DFT results

Q: What does PBEsol ΔSCF on HSE06 geometries give for a Ga atom (bonded to 1 O at 1.80 Å and 2 As at 2.42 to 2.50 Å; 0.0 Å from the defect's centre; 0.9 Å into the In0.5Ga0.5As from the interface) at a Ga dangling bond (backed by two As and one O) (charge +1; 0.9 Å into the In0.5Ga0.5As from the interface) in a stack of Al$_{2}$O$_{3}$ on the cation-terminated (001) face of In$_{0.5}$Ga$_{0.5}$As (remark: atoms' shifts narrowly missed their lab check; one small model of the interface; the alloy is an ordered stand-in)?
A: The XPS binding-energy shift of Ga 2p from the same atom's defect-free value is 1.02 eV, the Ga 2p chemical shift due to initial-state effects, relative to the same atom in the defect-free system is 1.12 eV and the final-state contribution to the Ga 2p core-level shift relative to the same atom without the defect is -0.10 eV.

Task: estimate the r2SCAN result for a substitutional cadmium impurity at the zirconium site (CdZr) in t-zirconium oxide (remark: this charge state isn't settled).
Answer: Bader charge on Cd for defect charge state q = +2 1.38 e

Q: What does HSE06-D3(BJ)//r2SCAN+rVV10 give for the etch step (*O)3Si(CF3) + HF(g) → (*O)3SiF + CHF3(g) (HF replacing CF3) on α-cristobalite SiO$_{2}$(101) at a single-silanol coverage of 4.9 groups/nm² (1.63 nm² surface cell)?
A: The computed electronic gap of the starting thin slab model, counting surface states is 7.87 eV, the vacuum-aligned HOMO level of the starting slab is -9.34 eV, the vacuum-referenced lowest unoccupied eigenvalue of the slab prior to the step is -1.47 eV, the computed band gap of the thin slab at the transition state, including surface states is 7.17 eV, the computed electronic band gap of the thin slab model at the end of the step, including surface states, with any evolved gas removed is 7.76 eV and the highest occupied energy level of the slab relative to vacuum after the reaction step and removal of any gaseous product is -9.16 eV.

Task: estimate the B2GP-PLYP-D3(BJ)//ωB97X-D3(BJ) result for the gas-phase dissociative ionization e⁻ + IrH(chd) → Ir(chd) + H⁺ + 2 e⁻ (chd: 1,3-cyclohexadiene) (remark: not checked against measurements).
Answer: thermodynamic threshold (T = 0 K) 17.31 eV

Q: What does PBE0-D3(BJ) give for the gas-phase reaction SiH2(NHtBu)2 → SiH2(NH2)(NHtBu) + Me2C=CH2?
A: The imaginary frequency of the transition state (absolute value) is 898 cm-1, the d$_{TS}$(C-H), breaking bond is 1.752 Å, the d$_{TS}$(N-C), breaking bond is 1.619 Å and the TS N-H bond distance (bond being made) is 1.119 Å.

Q: What does detailed balance with unit sticking on r2SCAN+rVV10//rev-vdW-DF2 give for atomic bromine adsorbed on tetragonal MoSi$_{2}$(112) with Si termination (remark: the same calculation in rev-vdW-DF2 missed its lab check on binding energies)?
A: The log10 of the thermal desorption rate constant k$_{des}$ in s⁻¹ at 200 °C is -21.5, the log10 of the thermal desorption rate constant k$_{des}$ in s⁻¹ at 300 °C is -15.3 and the log10 of the thermal desorption rate constant k$_{des}$ in s⁻¹ at 400 °C is -11.0.

Q: What does r2SCAN give for a silicon vacancy (VSi) in RuSi (ruthenium monosilicide) (Pm$\bar{3}$m) (remark: this method missed its lab check on diffusion in compounds)?
A: The effective formation energy at 300 °C and exact stoichiometry is 0.46 eV.

Q: What does CCSD(T)//ωB97X-D3(BJ) give for the gas-phase electron-impact dissociative ionization Ti(OH) + e⁻ → Ti⁺ + OH + 2e⁻ (remark: not checked against measurements; a ground state's spin is unsure)?
A: The thermodynamic threshold (T = 0 K) is 11.45 eV.

Task: estimate the RPBE//r2SCAN+rVV10 result for the etch step (*Ge)2(*GeF)GeF + HF(g) → (*Ge)(*GeF)GeF2 + *GeH (HF breaking the Ge-Ge back bond) on F-terminated Ge(100)-(2×1) (one F per dimer atom) (1.28 nm² surface cell) (remark: r2SCAN+rVV10 missed its lab check on barriers).
Answer: E(TS) − E(adsorbed reactants) 1.67 eV, ΔE‡ measured from the separated reactants 1.53 eV and backward activation energy E$_{a}$,b 0.92 eV

Q: What does LAK on r2SCAN geometries give for an O atom (neighbours Ga at 1.80 Å (which has 4 O), Ga at 1.86 Å (4 O), Zn at 1.96 Å (4 O); 3.42 Å from the defect) at interstitial H (charge -1; as H on metal; nearest metals Zn at 1.7 Å, Zn at 1.8 Å, Ga at 2.2 Å, Zn at 2.9 Å and Zn at 3.1 Å) in a-In–Ga–Zn–O with cation ratio In:Ga:Zn = 1:1:2 (remark: such values missed their lab check; a learned potential made the glass; usually not the lowest form at this charge; includes a lasting rearrangement of the glass)?
A: The nuclear quadrupole coupling constant C_Q of ¹⁷O is 4.07 MHz and the EFG tensor asymmetry is 0.87.

Q: What does transition-state theory with Eckart tunneling on r2SCAN-D4//ωB97X-D3(BJ) give for the gas-phase oxidative addition PtCl2(CO)2 + SiH4 → PtH(SiH3)Cl2(CO)2 (remark: the same calculation in ωB97M-V missed its lab check on rates; may be far slower at low pressure)?
A: The log10 k$_{HPL}$ at 100 °C (k in cm³/molecule/s) is -26.0, the log10 k$_{HPL}$ at 200 °C (k in cm³/molecule/s) is -23.2, the log10 k$_{HPL}$ at 300 °C (k in cm³/molecule/s) is -21.3 and the log10 k$_{HPL}$ at 400 °C (k in cm³/molecule/s) is -19.9.

Q: What does HSE06 give for an O atom (bonded to 1 Si at 1.58 Å and 1 Ga at 1.81 Å with an angle of 133°; 2.9 Å from the defect's centre; 3.2 Å into the amorphous SiO2 from the interface at the N face (000-1) of GaN) at interstitial H (charge -1; 4.0 Å into the amorphous SiO2 from the interface at the N face (000-1) of GaN) in a stack of SiO$_{2}$/GaN (polar faces) (remark: one small model of the interface; atoms move off their sites)?
A: The oxygen partial atomic charge (IAO scheme, ground state) is -0.90 e.

Task: estimate the transition-state theory on optB88-vdW//r2SCAN+rVV10 result for the reaction [C5H7O2]* + Ru(EtCp)2 → EtCp* + [C5H7O2]Ru(EtCp) (Ru(EtCp)2 = bis(ethylcyclopentadienyl)ruthenium) at a full inhibitor layer of acetylacetone (enol) (bound by Hacac + NH2* → C5H7O2* + NH3; 3.4 per nm²), less one molecule per cell, on amorphous Si$_{3}$N$_{4}$ with 4.3 NH$_{2}$ and 4.3 NH per 100 Å² of surface (surface cell area 1.16 nm², p = 10 Pa) (remark: not checked against measurements; from a constrained structure, not a true saddle; its edge-sharing tetrahedra may be unusually reactive; one patch of a glass that a learned potential made; the final products' energy is unknown; the slab has a lower form; with estimated vibrations).
Answer: log10 of net reaction events per site per second at 150 °C, disregarding competing reactions -65.2, log10 of net reaction events per site per second at 250 °C, disregarding competing reactions -53.1 and log10 of net reaction events per site per second at 350 °C, disregarding competing reactions -44.8

Task: estimate the r2SCAN with a full core hole result for an O atom (neighbours Ga at 1.87 Å (which has 4 O), Ga at 1.91 Å (5 O), In at 2.14 Å (4 O); 3.65 Å from the defect) at an O vacancy (charge 0; the missing O was bonded to 2 In and 2 Zn; nearest metals In at 2.1 Å, In at 2.1 Å, Zn at 2.5 Å, Zn at 2.6 Å and Ga at 3.7 Å) in amorphous InGaZnO4 of low density (5.24 g/cm³) (1 eV broadening, energy scale calibrated to ZnO's measured peak) (remark: not checked against measurements; a learned potential made the glass; includes a lasting rearrangement of the glass).
Answer: maximum cross-section σ$_{max}$ of the 1st of 2 O K-edge absorption peaks 0.95 Mb and oxygen K-edge photoabsorption cross section at peak 2 of 2 1.24 Mb

Task: estimate the r2SCAN+rVV10 result for indium cluster (n = 6) on a monolayer WSe$_{2}$ support (lowest-energy isomer identified, without surface reaction) (remark: this method missed its lab check; a larger cell may hold a lower, longer shape).
Answer: energy cost of splitting off one atom as an isolated adatom 1.40 eV

Q: What does ωB97M-V//ωB97X-D3(BJ) give for the gas-phase dissociative electron attachment e⁻ + SiF3 → SiF2 + F⁻ (remark: not checked against measurements)?
A: The thermodynamic threshold (T = 0 K) is 0.94 eV.

Task: estimate the harmonic transition-state theory on r2SCAN+rVV10//rev-vdW-DF2 result for splitting of chemisorbed CHOH into adsorbed COH and a hydrogen adatom on Si-terminated CoSi$_{2}$(111) (remark: the same calculation in rev-vdW-DF2 missed its lab check on barriers).
Answer: log₁₀ of the forward rate constant k$_{f}$ (s⁻¹) at 200 °C 1.6, log₁₀ of the forward rate constant k$_{f}$ (s⁻¹) at 300 °C 3.6, log₁₀ of the forward rate constant k$_{f}$ (s⁻¹) at 400 °C 4.9 and log10 k$_{b}$ (s⁻¹ per site, unit coverages) at 300 °C 4.9

Task: estimate the r2SCAN+rVV10 result for restructured pre-fluorinated w-ZnO(10$\bar{1}$0) carrying F, after O-to-F exchange of 0.7 O nm⁻² at 2 F per O removed (1.34 nm² surface cell) (remark: a rebuilt layer, which a real surface needn't reach; from a provisional projection).
Answer: bond-averaged F–Zn ICOHP for added F with 3-fold Zn coordination and at least one bonded Zn more than 0.6 Å above it -1.12 eV and average ICOBI(F–Zn) (added F bound to 3 Zn, one or more of which sit over 0.6 Å above it) 0.11

Task: estimate the LAK + Landauer transport result for the fcc Ir(111) / one sheet of h-BN / fcc Ir(111) junction (listed from the bottom up, matched at 13:16:13 surface cells, strained by up to 1.2%, each crystal's close-packed rows turned from the last one's by 14° then 14°, the two leads twinned, taking the sheet's zigzag rows) (remark: the same calculation in r2SCAN missed its lab check on sharp joins of pure metals; an idealized interface).
Answer: areal resistance 7.15 fΩ m², average electron reflection coefficient 92.9 % and ballistic Landauer conductance per unit area 0.1300 ×10¹⁵ S/m²

Q: What does ωB97M-V//ωB97X-D3(BJ) give for Cl atom elimination from TeCl$_{3}$ upon gas-phase electron capture to leave the TeCl$_{2}$⁻ anion (remark: not checked against measurements)?
A: The thermodynamic threshold (T = 0 K) is -1.14 eV.

Task: estimate the B3LYP-D4/C-PCM with no outer waters result for aqueous [SnCl(H2O)5]³⁺ (octahedral, singlet).
Answer: highest vibrational wavenumber in the harmonic approximation 3727 cm-1

Q: What does ωB97M-V/SMD//B3LYP-D4 with no outer waters give for [WO$_{2}$Cl$_{2}$(OH)$_{2}$]2− in water (distorted octahedral structure, 2S + 1 = 1)?
A: The highest occupied orbital eigenvalue ε$_{H}$ is -9.245 eV, the lowest unoccupied molecular orbital (LUMO) energy (state may be diffuse) is 0.825 eV, the gas-to-solution transfer energy (continuum solvent model) is -778.3 kJ mol⁻¹ and the dipole moment μ about the centre of mass is 1.49 D.

Q: What does a mean-field microkinetic model on r2SCAN+rVV10//rev-vdW-DF2 (worse than guessing on published processes) give for thermal ALD of Mo3Si on Si-terminated Mo3Si(110) from MoF5, then SiH4, then H2 (doses: 10 Pa for 2 s then 100 Pa for 10 s then 100 Pa for 10 s, with 5 s purges) (remark: this model missed its lab check; growth from the precursor alone may be false; some by-products' volatility is assumed; saturation is unsure, as dense layers rebuild the surface; self-limited growth, off the film's composition; the amount may depend on the film's assumed reach)?
A: The net growth per cycle (GPC) of Mo at 300 °C is 15 atoms/nm², the net growth per cycle (GPC) of Si at 300 °C is 31 atoms/nm², the net growth per cycle (GPC) of Mo at 400 °C is 14 atoms/nm² and the net growth per cycle (GPC) of Si at 400 °C is 27 atoms/nm².

Task: estimate the rev-vdW-DF2 result for the band of the antisymmetric Si-C stretch of CH3 bonded to Si (mixed with the rock of CH3 bonded to Si; one mode per cell) at the reacting site after the step SiMe3(NMe2) → SiMe3* + NMe2* on bare AlN(10-10) (cell area 0.9 nm²) (remark: the product may have lower forms).
Answer: mean length of the bonds involved in the stretch 1.879 Å

Q: What does r2SCAN+rVV10 give for Bi impurity replacing Hf at the 180° DW on (010) in the polar o-phase (Pca2_1) of Hf$_{0.5}$Zr$_{0.5}$O$_{2}$ (Pbca-like wall with tetragonal mode reversed and polar layers in registry, layered cation order along c, q = -1, defect at (0, 0, 0) in the nonpolar parent cell, one defect per 53 Å² of wall, wall motion with O passing through the cation plane) (remark: not checked against measurements)?
A: The DW migration barrier, defect-free, same wall area is 0.743 eV.

Task: estimate the HSE06 on r2SCAN geometries result for an O atom (bonded to 2 In and 1 Zn; 3.93 Å from the defect) at an O vacancy holding one H (charge -1; as H on metal; the missing O was bonded to 1 In and 2 Ga; nearest metals Zn at 1.7 Å, In at 1.8 Å, In at 2.3 Å, In at 2.4 Å and Ga at 3.5 Å) in a-In–Ga–Zn–O with cation ratio In:Ga:Zn = 4:1:1 (remark: such values missed their lab check; a learned potential made the glass; metals trap two of the electrons, and in HSE06 such forms are almost never as stable as charge +1).
Answer: nuclear quadrupole coupling constant C_Q of ¹⁷O 5.30 MHz

Task: estimate the r2SCAN result for an In atom (neighbours O at 2.13, 2.14, 2.15, 2.18, 2.25 and 2.33 Å; nearest metal In at 3.22 Å; 5.32 Å from the defect) at an O vacancy (charge +1; the missing O was bonded to 1 Ga and 2 Zn; nearest metals Ga at 1.8 Å, Zn at 2.0 Å, Zn at 2.8 Å, Zn at 3.0 Å and Zn at 3.3 Å) in a-In–Ga–Zn–O with cation ratio In:Ga:Zn = 2:1:1 (remark: a learned potential made the glass; this form is never the stable one in HSE06).
Answer: s-orbital spin population in the atom's PAW sphere 0.003 electrons, p-projected spin density integrated over the atomic PAW sphere 0.003 electrons and d spin density integrated over the atom's PAW sphere 0.002 electrons

Q: What does scalar-relativistic CCSD(T) give for an isolated neutral He–Zn atom pair (lowest state found, E(AB) − E(A) − E(B)) (remark: not checked against measurements)?
A: The interatomic potential at 0.05 Å is 11768.6 eV, the interatomic potential at 0.07 Å is 7389.2 eV, the interatomic potential at 0.1 Å is 4340.2 eV, the interatomic potential at 0.125 Å is 3039.2 eV, the interatomic potential at 0.15 Å is 2226.9 eV and the interatomic potential at 0.2 Å is 1287.3 eV.

Task: estimate the rev-vdW-DF2//PBE0-D3(BJ) result for the gas-phase reaction CF3CHO → CF3CO + H (remark: not checked against measurements).
Answer: molar enthalpy of reaction at 298 K 378.5 kJ mol⁻¹

Q: What does transition-state theory with Eckart tunneling on ωB97M-V//ωB97X-D3(BJ) give for the gas-phase proton-transfer reaction MoOCl$_{4}$ + H$_{2}$O$_{2}$ → MoO(OOH)Cl$_{3}$ + HCl (remark: this method missed its lab check on rates)?
A: The log10 k$_{HPL}$ at 100 °C (k in cm³/molecule/s) is -17.9, the log10 k$_{HPL}$ at 200 °C (k in cm³/molecule/s) is -17.1, the log10 k$_{HPL}$ at 300 °C (k in cm³/molecule/s) is -16.6 and the log10 k$_{HPL}$ at 400 °C (k in cm³/molecule/s) is -16.1.

Task: estimate the PBE0-D3(BJ)//ωB97X-D3(BJ) result for the gas-phase addition WO2Cl2 + NH3 → WO(NH2)(OH)Cl2 (remark: not checked against measurements).
Answer: enthalpy change from reactants to products at 298 K -13.2 kJ mol⁻¹

Task: estimate the r2SCAN+rVV10 result for wurtzite AlN with Gd on 33.3% of the cation sites ((0001) film at -3% biaxial strain, one quasi-random Al32Gd16N48 cell).
Answer: unit-cell volume per cation site 24.64 Å3, c-to-a ratio 1.659, average internal parameter u 0.3764 and average in-plane normal stress, (σ$_{1}$ + σ$_{2}$)/2, tension positive -7.8 GPa